1. tetragonal CsRbLi2Te2 in P4mm: r2SCAN lowest optical phonon frequency at Γ (imaginary shown as negative) 52.17 cm⁻¹
2. orthorhombic Cd2Hg2SeTe3 in Fmm2: Stillinger-Weber (force field) lowest optical phonon frequency at Γ (imaginary shown as negative) 63.17 cm⁻¹
3. triclinic C12H16Cl4N2O6Pt in P-1, P = 4 GPa: HSE06+D3(BJ) lowest optical phonon frequency at Γ (imaginary shown as negative) 57.02 cm⁻¹
4. cubic FeW3 in Fm-3m: r2SCAN lowest optical phonon frequency at Γ (imaginary shown as negative) 152.1 cm⁻¹
5. Mg3Cd2S2Te3 in Cm: PET-OMAD-S+D3(BJ) (machine-learned potential) lowest optical phonon frequency at Γ (imaginary shown as negative) 30.09 cm⁻¹
6. CdAc2O4 in I4/mmm: N12 lowest optical phonon frequency at Γ (imaginary shown as negative) -128.7 cm⁻¹, one-third of the trace of the high-frequency dielectric tensor 4.684, orientationally averaged refractive index in the long-wavelength limit 2.164, refractive index difference n_e − n_o 0.107
7. wurtzite CdO, uniaxial strain ε = -1% along [11-20]: AM05 lowest optical phonon frequency at Γ (imaginary shown as negative) 55.43 cm⁻¹
8. tetragonal Mn2Fe3Co2Ni3 in P4/mmm: PET-OMat-S (machine-learned potential) lowest optical phonon frequency at Γ (imaginary shown as negative) 69.45 cm⁻¹